monoclinic ZrO2 (space group #14), point defect C(O), charge +2, spin 1, on the O site with 3 Zr at a mean 2.09 Å, about C1 symmetry, nucleus: Zr with 6 O at 2.09 to 2.26 Å and 1 C at 2.37 Å, 2.37 Å from the atom with the most spin
functional: DD-PBE0 on HSE06 geometries
remark: this charge is never the stable one; the ground state is unsure; the isotropic part lacks core polarization
Zr-91 spin-dipolar hyperfine constant A_dip (A∥ = A_iso + 2A_dip): -6.45 MHz